DFT results

1. short-circuited CoSi2(001)/Hf0.5Zr0.5O2(001)/CoSi2(001) capacitor with a ferroelectric Pca2_1 film and Si-terminated electrodes, 8 cation planes thick, ordered alloy, fluorite-type CoSi2 strained to fit the film, abrupt single-domain model, polarization counted from cubic fluorite, with 1/2 H added for each outermost cation at its top interface, polarized toward the top interface: RPBE on r2SCAN+rVV10 geometries (remark: not checked against measurements; the electrode is strained by up to 5.1%; includes any change in the interface's reconstruction) hydrogenation energy of the interface relative to the stoichiometric one, referenced to H2 at 0 K, uncorrected 0.57 eV per H added
2. a shorted capacitor of polar (Pca21) ZrO2 (111) between Ru(0001) electrodes, 6 cation planes thick, hcp Ru strained to fit the film, abrupt single-domain model, polarization counted from cubic fluorite, with 1/2 H added for each outermost cation at its top interface, polarized toward the top interface: RPBE on r2SCAN+rVV10 geometries (remark: not checked against measurements; includes any change in the interface's reconstruction) hydrogenation energy of the interface relative to the stoichiometric one, referenced to H2 at 0 K, uncorrected -0.30 eV per H added